First-principles data

Be2W3B2 (space group Imm2) was studied in r2SCAN, from the optical spectrum, where its plasma energy of the free electrons equals 5.15 eV.

Ti2NdNaO6 (space group Pmn21) was studied in DFT-r2SCAN, where its density equals 5.25 g/cm³ and its energy above competing phases equals -1 meV/atom.

Within Boltzmann equation in PET-MAD, on a structure that the potential relaxed and DFT didn't, TaAcO4 (space group Cmc21) (temperature: 300) is found to have a mean lattice thermal conductivity at 300 K by the Boltzmann equation in a learned potential of 2.39 W/(m K), a lattice thermal conductivity in its best direction at 300 K by the Boltzmann equation in a learned potential of 3.84 W/(m K), a lattice thermal conductivity in its worst direction at 300 K by the Boltzmann equation in a learned potential of 1.27 W/(m K), a ratio of the best direction's lattice thermal conductivity to the worst's at 300 K by the Boltzmann equation in a learned potential of 3.03, a mean lattice thermal conductivity with one isotope of each element at 300 K by the Boltzmann equation in a learned potential of 2.39 W/(m K) and a mean width of the phonons, as a share of their frequency, at 300 K by the Boltzmann equation in a learned potential of 4.4 %.

Within DFT-r2SCAN, CaCdSi2O6 (space group C2/c) is found to have a volume of 12.2 Å³ per atom.

Zr4Ni4TlPb3 (space group P-43m) was studied in r2SCAN with the coupling to phonons, where its Sommerfeld coefficient γ in r2SCAN equals 15.27 mJ/(mol K²).

In2Cu (space group Fm-3m) was studied in linear response in r2SCAN, where its electron-phonon coupling λ equals 0.32.

Within PBEsol, for the best-conducting or the mean polarisation, Al5HfMg2B4 (space group P-6m2) (wavelength: 532, thickness: 10) is found to have an energy of the lowest plasmon for the best-conducting or the mean polarisation of 7.33 eV.

FeSe (space group P4/nmm) was studied in DFT-r2SCAN (remark: or more), where its hole mass in the heaviest direction equals 50 mₑ.